Hf$_2$Ni$_2$P$_4$Pd$_2$Zr (space group Pm, No. 6)
functional: r2SCAN meta-GGA
mean atomic volume: 15.6 Å³/atom

Br$_4$CsFe (space group Pnma, No. 62)
functional: r²SCAN+U+rVV10
mean combined spin moment of each Fe atom and the polarization it induces: 5 μ_B

CaPdPtGe2 (space group I-4m2)
functional: r2SCAN meta-GGA
bulk modulus K: 100 GPa

Al$_3$LaZn$_2$ (space group P6/mmm, No. 191)
functional: r2SCAN meta-GGA
La-5d N(E$_F$) per eV per La atom: 0.80
La-4f N(E$_F$) per eV per La atom: 0.17
Zn-3d N(E$_F$) per eV per Zn atom: 0.017
Al-3p N(E$_F$) per eV per Al atom: 0.32

RbBiIn2I6 (space group R3)
functional: r²SCAN+rVV10
closest Bi–I contact distance: 3.05 Å
closest In–I contact distance: 3.30 Å
closest Rb–I contact distance: 3.63 Å

NHS7 (space group Pnma)
functional: HSE06 hybrid DFT
computed minimum vertical gap between the valence and conduction bands: 3.62 eV
computed SOC-corrected band gap: 3.62 eV

C14H10FNO2 (space group P21)
functional: r²SCAN+rVV10
C 2p electron count per atom (filled states): 2.7
centroid of the occupied C 2p PDOS (E$_{VBM}$ = 0): -5.36 eV
H 1s electron count per atom (filled states): 0.7
centroid of the occupied H 1s PDOS (E$_{VBM}$ = 0): -6.01 eV
O 2p electron count per atom (filled states): 4.3
centroid of the occupied O 2p PDOS (E$_{VBM}$ = 0): -3.83 eV

AgCsTe$_2$Tl$_2$ (space group Pmc2$_1$, No. 26)
functional: r²SCAN+rVV10
closest Ag–Te contact distance: 2.78 Å
closest Tl–Te contact distance: 3.25 Å
closest Cs–Te contact distance: 3.77 Å

K$_3$Mn$_2$O$_8$ (space group R$\bar{3}$m, No. 166)
functional: r²SCAN+U
magnetic moment: 0.08 μ_B/atom

Cd$_3$Pb$_3$Y$_2$ (space group Pmmm, No. 47)
functional: r2SCAN meta-GGA
ΔH$_f$: -0.39 eV/atom

Ba$_3$CaPd (space group Pm$\bar{3}$m, No. 221)
functional: r2SCAN meta-GGA
mean atomic volume: 50.7 Å³/atom

La$_6$O$_{12}$Sb (space group R$\bar{3}$, No. 148)
functional: r2SCAN meta-GGA
Sb 5p electron count per atom (filled states): 1.1
centre of gravity of the occupied Sb 5p states with respect to the Fermi energy: -3.70 eV
O 2p electron count per atom (filled states): 4.8
centre of gravity of the occupied O 2p states with respect to the Fermi energy: -1.33 eV

AgLa$_2$S$_4$ (space group P2$_1$/c, No. 14)
functional: r2SCAN meta-GGA
shear elastic modulus: 25.9 GPa
Young's modulus E: 68.8 GPa
Poisson ratio (ν): 0.33
ρ: 5.24 g cm⁻³
bulk modulus: 66.5 GPa
universal anisotropy index (5G_V/G$_R$ + K$_V$/K$_R$ − 6): 0.46

LuMnRbS$_3$ (space group Cmcm, No. 63)
functional: r²SCAN+rVV10 shifted to the HSE06 gap
a-axis refractive index at 589 nm: 2.34
n (E ∥ b, λ = 589 nm): 2.13
n$_c$(589 nm): 2.38

CuRh$_2$Ti$_3$ (space group P4/mmm, No. 123)
functional: r2SCAN meta-GGA
ΔH$_f$: -0.56 eV/atom

BeICl (space group C2/m)
functional: HSE06 hybrid DFT
computed minimum vertical gap between the valence and conduction bands: 6.07 eV
computed SOC-corrected band gap: 5.72 eV
computed minimum direct band gap with spin-orbit coupling: 5.84 eV

AsIrS (space group Pmn2$_1$, No. 31)
functional: r2SCAN meta-GGA
energy separation ΔE to the next valence band: 0.32 eV

AgCSc$_3$ (space group I4/mcm, No. 140)
functional: r2SCAN meta-GGA
spectral position of the reflectivity minimum: 700 nm
dip reflectivity R$_{dip}$: 37 %

GaP$_3$Pt$_7$Sr$_2$ (space group I$\bar{4}$m2, No. 119)
functional: r2SCAN meta-GGA
remark: metallic, and in good metals electrons carry most of the heat
bulk-to-shear modulus ratio: 3.49
longitudinal acoustic velocity: 4.15 km/s
transverse elastic wave velocity v$_t$: 1.89 km/s
average sound speed v$_{avg}$: 2.13 km/s
Debye temperature: 244 K
minimum lattice thermal conductivity: 0.66 W m⁻¹ K⁻¹

Br$_8$Cs$_5$Rb$_3$ (space group R$\bar{3}$m, No. 166)
functional: r²SCAN+rVV10
ΔH$_f$: -2.00 eV/atom

Cl$_6$Na$_2$RbU (space group R3, No. 146)
functional: r²SCAN+U
E_above_hull: 42 meV/atom
ρ: 3.23 g cm⁻³

AgCl$_8$Cu$_2$Pu (space group P$\bar{1}$, No. 2)
functional: r²SCAN+rVV10
E_above_hull: 62 meV/atom
atomisation energy per atom: 3.43 eV/atom
ρ: 4.32 g cm⁻³
formation enthalpy with spin-orbit coupling: -1.298 eV/atom

AlGd (space group Pbcm, No. 57)
functional: r2SCAN meta-GGA
Gd-5d N(E$_F$) per eV per Gd atom: 0.78
Gd-4f N(E$_F$) per eV per Gd atom: 0.025
Al-3p N(E$_F$) per eV per Al atom: 0.26

AgLaO$_8$Se$_2$ (space group P$\bar{1}$, No. 2)
functional: r2SCAN meta-GGA
band gap pressure coefficient: -24.2 meV/GPa
computed band-gap deformation potential dE_g/d ln V: 1.25 eV
computed slope of the minimum direct gap vs. ln(V/V$_0$): 1.85 eV
bulk modulus: 51.7 GPa